{"formula": "monoclinic hafnium dioxide", "case": "C_O–Sc_Hf pair, charge +1, spin 1, on the O site with 3 Hf at a mean 2.08 Å, about C1 symmetry, nucleus: O with 3 Hf at 2.05 to 2.12 Å, 2.74 Å from the atom with the most spin", "xc": "r2SCAN on HSE06 geometries", "remark": "the ground state is unsure; the sign means little, as η is near 1", "CQ(¹⁷O) [MHz]": 0.50}
{"formula": "α-aluminium oxide", "case": "Ru_Al center, charge 0, spin 1/2, about C3 symmetry, nucleus: O with 4 Al at 1.84 to 1.99 Å, 4.38 Å from the atom with the most spin, mean of 3 alike", "xc": "r2SCAN on HSE06 geometries", "CQ(¹⁷O) [MHz]": 2.14, "∫(ρ↑ − ρ↓) dV over the atom's Voronoi cell [electrons]": 0.002}
{"formula": "zirconium orthosilicate (ZrSiO4)", "sg": "I4_1/amd, No. 141", "case": "Va_O–H_i pair, charge 0, spin 1/2, about Cs symmetry, nucleus: O with 1 Si at 1.63 Å and 2 Zr at 2.18 to 2.20 Å, 2.18 Å from the atom with the most spin", "xc": "DD-PBE0 on HSE06 geometries", "remark": "this charge is never the stable one; the sign means little, as η is near 1", "CQ(¹⁷O) [MHz]": 2.91}
{"formula": "alpha-quartz silicon dioxide", "sg": "P3_221, No. 154", "case": "S_O–Zr_Si pair, charge +1, spin 1/2, about C1 symmetry, nucleus: O with 1 Si at 1.61 Å and 1 Zr at 1.90 Å, 2.91 Å from the atom with the most spin", "xc": "r2SCAN on HSE06 geometries", "CQ(¹⁷O) [MHz]": -2.59, "∫(ρ↑ − ρ↓) dV over the atom's Voronoi cell [electrons]": 0.019}
{"formula": "HfZrO4", "sg": "Pc", "case": "C on O's site next to Y on Hf's site, polar orthorhombic phase, Hf and Zr in alternate (001) planes, charge 0, spin 1/2, on the O site with 2 Hf and 2 Zr at a mean 2.19 Å, about C1 symmetry, nucleus: O with 2 Zr at 1.99 to 2.15 Å and 1 Y at 2.25 Å, 2.62 Å from the atom with the most spin", "xc": "r2SCAN on HSE06 geometries", "remark": "this charge is never the stable one; the sign means little, as η is near 1", "CQ(¹⁷O) [MHz]": 0.99}
{"formula": "sinoite (disilicon dinitride oxide)", "case": "Co_Si center, charge -1, spin 2, about C1 symmetry, nucleus: O with 1 Si at 1.59 Å and 1 Co at 1.79 Å, 1.79 Å from the atom with the most spin", "xc": "r2SCAN on HSE06 geometries", "CQ(¹⁷O) [MHz]": -2.91, "∫(ρ↑ − ρ↓) dV over the atom's Voronoi cell [electrons]": 0.208}
{"formula": "rutile (titania)", "case": "Ni_Ti center, charge +1, spin 1/2, about C1 symmetry, nucleus: O with 1 Ni at 1.85 Å and 2 Ti at 2.19 to 2.24 Å, with the most spin", "xc": "r2SCAN on HSE06 geometries", "remark": "this charge is never the stable one; the ground state is unsure", "CQ(¹⁷O) [MHz]": -9.08, "∫(ρ↑ − ρ↓) dV over the atom's Voronoi cell [electrons]": 0.775}
{"formula": "monoclinic zirconium oxide", "sg": "P2_1/c, No. 14", "case": "Nb_Zr center, charge 0, spin 1/2, about C1 symmetry, nucleus: O with 1 Nb at 2.00 Å and 2 Zr at 2.10 to 2.15 Å, 2.0 Å from the atom with the most spin", "xc": "HSE06 hybrid DFT", "remark": "the sign means little, as η is near 1", "CQ(¹⁷O) [MHz]": 1.47, "asymmetry parameter η": 0.94}